Computed values

Within HSE06, an O vacancy with added 2 H near the interface of SiO2 on Si(001) (model 2) (Si side of interface 1, d = 0.8 Å) (remark: one site in one model; this method missed its lab check) is found to have an A_iso(29Si) of the atom with the highest spin population, q = -1 of -107.7 MHz.